First-principles data

Task: estimate the LAK on r²SCAN geometries result for an O atom (bonded to 3 In and 1 Ga; 3.22 Å from the defect) at interstitial H (charge -1; as a hydroxyl; nearest metals In at 2.3 Å, Zn at 2.4 Å, In at 2.5 Å, Zn at 2.5 Å and In at 2.7 Å) in amorphous oxide with a metal composition of In:Ga:Zn = 4:1:1 (remark: such values missed their lab check; a learned potential made the glass; it may ionize in a larger cell; metals trap two of the electrons, and in HSE06 such forms are almost never as stable as charge +1).
Answer: ¹⁷O QCC (C_Q) 2.91 MHz

Q: What does r2SCAN give for an O atom (bonded to 2 In, 1 Ga and 1 Zn at 1.89 to 2.24 Å) in amorphous InGaZnO4 (cooled at 3 K/ps) (defect-free, quenched sample 8) (remark: such values missed their lab check; a learned potential made the glass)?
A: The ¹⁷O QCC (C_Q) is -1.95 MHz and the quadrupolar asymmetry parameter η<sub>Q</sub> is 0.81.

Task: estimate the LAK on r²SCAN geometries result for an O atom (bonded to 1 In, 1 Ga and 2 Zn; 2.93 Å from the defect) at an O vacancy holding two H (charge +2; as one H on metal and a hydroxyl; the missing O was bonded to 1 Ga and 3 Zn; nearest metals Ga at 1.7 Å, Zn at 2.1 Å, Zn at 2.2 Å, Zn at 2.7 Å and Ga at 3.0 Å) in amorphous oxide with a metal composition of In:Ga:Zn = 1:3:2 (remark: such values missed their lab check; a learned potential made the glass; includes a lasting rearrangement of the glass).
Answer: ¹⁷O QCC (C_Q) -2.73 MHz

Q: What does r²SCAN with semicore states give for an O atom (bonded to 1 In, 2 Ga and 1 Zn at 1.87 to 2.22 Å) in amorphous In-Ga-Zn oxide (In:Ga:Zn = 2:2:1) (defect-free, quenched sample 5) (remark: such values missed their lab check; a learned potential made the glass)?
A: The ¹⁷O QCC (C_Q) is -2.08 MHz.

Q: What does LAK on r²SCAN geometries give for an O atom (bonded to 1 Ga and 2 Zn; 3.03 Å from the defect) at an O vacancy holding one H (charge +1; as H on metal; the missing O was bonded to 1 In, 1 Ga and 1 Zn; nearest metals Ga at 1.6 Å, In at 2.1 Å, Zn at 2.4 Å, Zn at 3.2 Å and Zn at 3.3 Å) in amorphous oxide with a metal composition of In:Ga:Zn = 1:1:2 (remark: such values missed their lab check; a learned potential made the glass)?
A: The ¹⁷O QCC (C_Q) is 4.30 MHz.

Task: estimate the LAK on r²SCAN geometries result for an O atom (bonded to 1 In and 3 Zn; 3.58 Å from the defect) at an O vacancy (charge +2; the missing O was bonded to 4 Zn; nearest metals Zn at 2.4 Å, Zn at 2.5 Å, Zn at 2.5 Å, Zn at 2.6 Å and Zn at 2.8 Å) in In-Zn-O in the amorphous phase (In:Zn at. ratio 1:3) (remark: such values missed their lab check; a learned potential made the glass).
Answer: ¹⁷O QCC (C_Q) 2.88 MHz

Task: estimate the LAK on r²SCAN geometries result for an O atom (bonded to 2 In and 1 Ga; 3.80 Å from the defect) at an O vacancy holding two H (charge +2; as one H on metal and a hydroxyl; the missing O was bonded to 1 In and 2 Ga; nearest metals Ga at 1.8 Å, Ga at 1.9 Å, In at 2.4 Å, Ga at 3.4 Å and In at 3.8 Å) in In-Ga-O in the amorphous phase (In:Ga at. ratio 1:1) (remark: such values missed their lab check; a learned potential made the glass).
Answer: ¹⁷O QCC (C_Q) 4.15 MHz

Task: estimate the r²SCAN with semicore states result for an O atom (bonded to 2 Ga and 1 Zn at 1.81 to 2.00 Å) in Ga-Zn-O in the amorphous phase (Ga:Zn at. ratio 2:1) (quenched structure 2, no defects) (remark: such values missed their lab check; a learned potential made the glass; the sign means little, as η is near 1).
Answer: ¹⁷O QCC (C_Q) -3.37 MHz

Q: What does r2SCAN give for an O atom (bonded to 3 In and 1 Zn at 2.06 to 2.20 Å) in amorphous In-Ga-Zn oxide (In:Ga:Zn = 4:2:3) (defect-free, quenched sample 5) (remark: such values missed their lab check; a learned potential made the glass)?
A: The ¹⁷O QCC (C_Q) is -1.05 MHz and the quadrupolar asymmetry parameter η<sub>Q</sub> is 0.35.

Task: estimate the r2SCAN result for an O atom (bonded to 2 Ga and 1 Zn; 2.13 Å from the defect) at interstitial H (charge +1; as a hydroxyl; nearest metals Ga at 2.3 Å, Zn at 2.5 Å, Ga at 2.5 Å, Ga at 2.5 Å and Zn at 2.8 Å) in amorphous oxide with a metal composition of In:Ga:Zn = 1:4:1 (remark: such values missed their lab check; a learned potential made the glass).
Answer: ¹⁷O QCC (C_Q) 4.64 MHz and quadrupolar asymmetry parameter η<sub>Q</sub> 0.80

Task: estimate the r2SCAN result for an O atom (bonded to 3 In and 1 Zn; 2.71 Å from the defect) at interstitial H (charge -1; as H on metal; nearest metals In at 1.7 Å, In at 1.9 Å, In at 2.7 Å, In at 2.8 Å and In at 3.4 Å) in In-Zn-O in the amorphous phase (In:Zn at. ratio 1:1) (remark: such values missed their lab check; a learned potential made the glass; usually not the lowest form at this charge).
Answer: ¹⁷O QCC (C_Q) 1.49 MHz and quadrupolar asymmetry parameter η<sub>Q</sub> 0.66

Q: What does LAK on r²SCAN geometries give for an O atom (bonded to 3 In and 1 Zn at 1.97 to 2.31 Å) in amorphous oxide with a metal composition of In:Ga:Zn = 5:1:3 (quenched structure 3, no defects) (remark: such values missed their lab check; a learned potential made the glass)?
A: The ¹⁷O QCC (C_Q) is -1.58 MHz.

Q: What does r2SCAN give for an O atom (bonded to 4 In; 3.77 Å from the defect) at an O vacancy holding two H (charge +2; as one H on metal and a hydroxyl; the missing O was bonded to 4 In; nearest metals In at 1.9 Å, In at 2.2 Å, In at 2.3 Å, In at 2.5 Å and In at 3.7 Å) in In<sub>2</sub>O<sub>3</sub> in the amorphous phase (remark: such values missed their lab check; a learned potential made the glass)?
A: The ¹⁷O QCC (C_Q) is -2.98 MHz and the quadrupolar asymmetry parameter η<sub>Q</sub> is 0.53.

Q: What does r2SCAN give for an O atom (bonded to 3 Ga; 2.89 Å from the defect) at an O vacancy holding two H (charge +2; as one H on metal and a hydroxyl; the missing O was bonded to 3 Ga; nearest metals Ga at 1.8 Å, Ga at 1.9 Å, Ga at 2.2 Å, Ga at 3.4 Å and Ga at 3.7 Å) in amorphous Ga-Zn oxide (Ga:Zn = 5:1) (remark: such values missed their lab check; a learned potential made the glass)?
A: The ¹⁷O QCC (C_Q) is 4.37 MHz and the quadrupolar asymmetry parameter η<sub>Q</sub> is 0.33.

Q: What does r2SCAN give for an O atom (bonded to 2 In and 1 Zn; to 3 In and 1 Zn without the defect; 3.84 Å from the defect) at interstitial H (charge -1; as a hydroxyl; nearest metals Zn at 2.4 Å, Ga at 2.9 Å, In at 2.9 Å, In at 2.9 Å and In at 3.0 Å) in amorphous oxide with a metal composition of In:Ga:Zn = 2:1:1 (remark: such values missed their lab check; a learned potential made the glass; it may ionize in a larger cell; metals trap two of the electrons, and in HSE06 such forms are almost never as stable as charge +1; the sign means little, as η is near 1)?
A: The ¹⁷O QCC (C_Q) is -3.00 MHz and the quadrupolar asymmetry parameter η<sub>Q</sub> is 0.92.

Task: estimate the LAK on r²SCAN geometries result for an O atom (bonded to 2 In and 1 Ga; 3.32 Å from the defect) at an O vacancy holding one H (charge -1; as H on metal; the missing O was bonded to 3 In and 1 Ga; nearest metals Ga at 2.0 Å, In at 2.3 Å, In at 2.3 Å, In at 2.8 Å and Zn at 3.5 Å) in amorphous oxide with a metal composition of In:Ga:Zn = 3:2:1 (remark: such values missed their lab check; a learned potential made the glass; it may ionize in a larger cell; metals trap two of the electrons, and in HSE06 such forms are almost never as stable as charge +1; includes a lasting rearrangement of the glass).
Answer: ¹⁷O QCC (C_Q) 5.22 MHz